1. (10-10)-oriented wurtzite AlN surface (P6<sub>3</sub>mc), d<sub>slab</sub> = 8.1 Å: revTPSS ionization potential 5.64 eV; vs experimental value: AlN (P63mc): ionisation energy = 9.5 eV (air-exposed epitaxial film, unchanged after sputter and anneal, synchrotron ARUPS)
2. gallium telluride (GaTe), 2D sheet: LDA ionization potential 5.21 eV
3. SSeSn (P3m1), 2D sheet, 4 ML: HSE06@PBE (remark: doubtful) ionization potential 6.67 eV
4. (110)-oriented diamond-cubic Ge surface (Fd-3m), H-terminated 10.1 Å slab: PBE ionization potential 4.36 eV
5. (010)-oriented HfO<sub>4</sub>Si surface (Cmmm), d<sub>slab</sub> = 9.8 Å: HSE06@PBE ionization potential 8.09 eV
6. SnGe2S3Se3 (P31m), sheet, 2 layers: PBE+D3(BJ) (remark: doubtful) ionization potential 5.58 eV
7. (11-20)-oriented Al<sub>2</sub>NP surface (P3m1), d<sub>slab</sub> = 15.7 Å: r2SCAN+D4 ionization potential 5.15 eV
8. (11-20)-oriented SeTe<sub>2</sub>Zn<sub>3</sub> surface (P3m1), d<sub>slab</sub> = 8.5 Å: HSE06@PBE ionization potential 5.87 eV
9. α-cristobalite GeO2 (P41212), (100) surface, 7.4 Å film: PBEsol ionization potential 7.55 eV
10. MoS<sub>3</sub>Se<sub>3</sub>W<sub>2</sub> (Cm), 2D sheet, 2 ML: r2SCAN+rVV10 (remark: doubtful) ionization potential 5.58 eV
11. (111)-oriented antifluorite Li<sub>2</sub>S surface (Fm-3m), d<sub>slab</sub> = 13.2 Å: TPSS ionization potential 4.69 eV
12. (111)-oriented antifluorite K<sub>2</sub>S surface, d<sub>slab</sub> = 4.3 Å: LDA ionization potential 2.92 eV
13. (11-20)-oriented AsGa<sub>2</sub>N surface (R3m), d<sub>slab</sub> = 7.1 Å: PBEsol ionization potential 4.92 eV
14. (100)-oriented Al<sub>3</sub>As<sub>2</sub>Sb surface (Imm2), d<sub>slab</sub> = 4.1 Å: HSE06@PBE ionization potential 5.84 eV
15. (001)-oriented gamma-F<sub>2</sub>Sn surface, d<sub>slab</sub> = 6.2 Å: PBEsol ionization potential 5.82 eV
16. lead tin selenide (Pb<sub>2</sub>SnSe<sub>3</sub>) (P-3m1), (11-20) slab, d<sub>slab</sub> = 4.3 Å: HSE06 ionization potential 5.02 eV